Computed values

Compound & Case & Functional & Remark & Electric quadrupole coupling constant C_Q of the O-17 nucleus [MHz] & EFG tensor asymmetry \\
\hline
amorphous InGaZnO₄ (a-InGaZnO₄) & O atom (of a hydroxyl; neighbours Ga at 1.93 Å (which has 4 O), Ga at 1.95 Å (5 O); H at 0.978 Å; 0.98 Å from the defect) at interstitial H (charge +1; as a hydroxyl; nearest metals Ga at 2.4 Å, Ga at 2.5 Å, Zn at 2.7 Å, Ga at 3.0 Å and Ga at 3.1 Å) & HSE06 on r2SCAN geometries & such values missed their lab check; a learned potential made the glass & 6.50 & 0.77 \\